Computed values

Compound	Case	Functional	Remark	¹⁷O Fermi contact term [MHz]	Principal value of A(¹⁷O) with the smallest magnitude [MHz]	¹⁷O HFC tensor principal value of intermediate magnitude [MHz]	Largest-magnitude principal component of the oxygen-17 hyperfine interaction [MHz]
amorphous InGaZnO_x (In/Ga/Zn molar ratio 2/1/1)	O atom (neighbours Zn at 2.01 Å (which has 4 O), In at 2.16 Å (5 O), In at 2.23 Å (5 O), In at 2.31 Å (6 O); 2.75 Å from the defect) at an O vacancy with one H 2.3 Å away (charge 0; as H on metal; the missing O was bonded to 4 In; the metals nearest to the vacant site are In at 1.9 Å, In at 2.3 Å, In at 2.6 Å, In at 2.8 Å and In at 3.5 Å)	LAK on r²SCAN geometries	not checked against measurements; a learned potential made the glass; this form is never the stable one in HSE06	-36.9	-31.0	-31.2	-48.6
amorphous InGaZnO_x (In/Ga/Zn molar ratio 1/1/2)	O atom (neighbours Ga at 1.89 Å (which has 4 O), Zn at 1.93 Å (3 O), Zn at 2.02 Å (4 O), In at 2.59 Å (6 O); 3.14 Å from the defect) at an O vacancy holding one H (charge 0; as H on metal; the missing O was bonded to 3 In and 1 Zn; nearest metals Zn at 1.9 Å, In at 2.0 Å, In at 2.3 Å, In at 2.6 Å and Zn at 3.7 Å)	HSE06 on r²SCAN geometries	not checked against measurements; a learned potential made the glass; it may ionize in a larger cell; this form is never the stable one in HSE06	-107	-98.0	-98.0	-125
amorphous ternary oxide containing gallium and zinc in a mole ratio of 2 to 1	O atom (neighbours Ga at 1.84 Å (which has 4 O), Ga at 1.85 Å (3 O), Zn at 2.04 Å (4 O); 4.84 Å from the defect) at an O vacancy holding one H (charge 0; as H on metal; the missing O was bonded to 2 Ga and 1 Zn; nearest metals Ga at 1.6 Å, Zn at 1.8 Å, Ga at 3.0 Å, Zn at 3.3 Å and Ga at 3.4 Å)	r2SCAN	not checked against measurements; a learned potential made the glass; this form is never the stable one in HSE06	-46.1	-30.6	-30.9	-76.7
amorphous InGaZnO_x (In/Ga/Zn molar ratio 2/3/1)	O atom (neighbours Ga at 1.89 Å (which has 5 O), Zn at 2.11 Å (4 O), In at 2.11 Å (4 O), Zn at 2.13 Å (4 O); 3.5 Å from the defect) at an O vacancy holding one H (charge 0; as H on metal; the missing O was bonded to 1 In, 1 Ga and 1 Zn; nearest metals Ga at 1.9 Å, Zn at 2.0 Å, In at 2.1 Å, In at 3.2 Å and In at 3.2 Å)	LAK on r²SCAN geometries	not checked against measurements; a learned potential made the glass; it may ionize in a larger cell; this form is never the stable one in HSE06	-38.5	-29.2	-29.3	-56.9
amorphous Ga-Zn oxide (Ga:Zn = 5:1)	O atom (neighbours Ga at 1.84 Å (which has 4 O), Zn at 1.87 Å (4 O), Ga at 1.91 Å (3 O); 2.93 Å from the defect) at an O vacancy holding one H (charge 0; as H on metal; the missing O was bonded to 3 Ga; nearest metals Ga at 2.0 Å, Ga at 2.0 Å, Ga at 2.1 Å, Ga at 3.2 Å and Ga at 3.4 Å)	LAK on r²SCAN geometries	not checked against measurements; a learned potential made the glass; it may ionize in a larger cell; this form is never the stable one in HSE06	-154	-147	-147	-168
amorphous InGaZnO_x (In/Ga/Zn molar ratio 1/3/2)	O atom (neighbours Ga at 1.88 Å (which has 3 O), Ga at 1.88 Å (5 O), In at 2.13 Å (5 O); 3.28 Å from the defect) at an O vacancy holding one H (charge 0; as H on metal; the missing O was bonded to 2 Ga and 1 Zn; nearest metals Ga at 2.0 Å, Zn at 2.0 Å, Ga at 2.1 Å, Ga at 3.4 Å and Zn at 3.9 Å)	HSE06 on r²SCAN geometries	not checked against measurements; a learned potential made the glass; this form is never the stable one in HSE06	-70.1	-60.7	-61.4	-88.1
amorphous InGaZnO_x (In/Ga/Zn molar ratio 3/2/1)	O atom (neighbours Ga at 1.94 Å (which has 5 O), Ga at 1.96 Å (4 O), In at 2.20 Å (4 O), In at 2.54 Å (6 O); 2.74 Å from the defect) at an O vacancy with one H 2.8 Å away (charge 0; as H on metal; the missing O was bonded to 1 In, 1 Ga and 2 Zn; the metals nearest to the vacant site are Ga at 2.0 Å, In at 2.0 Å, Zn at 2.2 Å, Zn at 2.5 Å and In at 3.6 Å)	HSE06 on r²SCAN geometries	not checked against measurements; a learned potential made the glass; it may ionize in a larger cell; this form is never the stable one in HSE06	-122	-104	-105	-157
amorphous InGaZnO_x (In/Ga/Zn molar ratio 5/1/6)	O atom (neighbours Zn at 1.88 Å (which has 3 O), In at 2.04 Å (3 O), In at 2.15 Å (6 O); 2.84 Å from the defect) at an O vacancy holding one H (charge 0; as H on metal; the missing O was bonded to 1 In, 1 Ga and 1 Zn; nearest metals Ga at 2.0 Å, In at 2.1 Å, Zn at 2.5 Å, Zn at 3.3 Å and Zn at 3.7 Å)	r2SCAN	not checked against measurements; a learned potential made the glass; it may ionize in a larger cell; this form is never the stable one in HSE06	-22.2	-11.1	-11.6	-43.8
amorphous ternary oxide containing gallium and zinc in a mole ratio of 1 to 2	O atom (neighbours Zn at 1.93 Å (which has 4 O), Zn at 1.98 Å (4 O), Zn at 2.00 Å (4 O), Zn at 2.02 Å (4 O); 3.18 Å from the defect) at an O vacancy (charge +1; the missing O was bonded to 1 Ga and 2 Zn; nearest metals Ga at 1.6 Å, Zn at 1.9 Å, Zn at 2.1 Å, Ga at 2.9 Å and Zn at 3.4 Å)	r2SCAN	not checked against measurements; a learned potential made the glass; this form is never the stable one in HSE06	-28.3	-19.2	-19.3	-46.5
amorphous form of InGaZnO4	O atom (neighbours Zn at 1.96 Å (which has 5 O), In at 2.12 Å (4 O), In at 2.16 Å (5 O), In at 2.36 Å (7 O); 3.14 Å from the defect) at an O vacancy holding one H (charge 0; as H on metal; the missing O was bonded to 2 In and 1 Zn; nearest metals In at 2.0 Å, In at 2.0 Å, Zn at 2.2 Å, Ga at 2.9 Å and Ga at 3.0 Å)	HSE06 on r²SCAN geometries	not checked against measurements; a learned potential made the glass; it may ionize in a larger cell; this form is never the stable one in HSE06	-79.0	-67.0	-67.0	-103
amorphous ternary oxide containing indium and gallium in a mole ratio of 1 to 5	O atom (neighbours Ga at 1.78 Å (which has 3 O), In at 2.05 Å (5 O), In at 2.14 Å (6 O); 3.09 Å from the defect) at an O vacancy (charge +1; the missing O was bonded to 3 Ga; nearest metals Ga at 1.9 Å, Ga at 2.0 Å, Ga at 2.4 Å, Ga at 2.9 Å and In at 3.7 Å)	LAK on r²SCAN geometries	not checked against measurements; a learned potential made the glass; this form is never the stable one in HSE06	-27.5	-18.6	-19.1	-45.0
amorphous ternary oxide containing gallium and zinc in a mole ratio of 1 to 1	O atom (neighbours Ga at 1.89 Å (which has 3 O), Ga at 1.90 Å (4 O), Zn at 1.95 Å (4 O); 3.06 Å from the defect) at an O vacancy with one H 3.2 Å away (charge 0; as H on metal; the missing O was bonded to 2 Ga and 1 Zn; the metals nearest to the vacant site are Ga at 1.6 Å, Zn at 1.7 Å, Zn at 2.6 Å, Ga at 3.1 Å and Ga at 3.2 Å)	HSE06 on r²SCAN geometries	not checked against measurements; a learned potential made the glass; this form is never the stable one in HSE06	-38.2	-28.1	-28.2	-58.1